DFT results

- ZrGe2SiO8 (space group Pmmm): PBE me* 0.34 m₀
- double perovskite K2LiScF6, at a pressure of 6 GPa: r²SCAN me* 5.93 m₀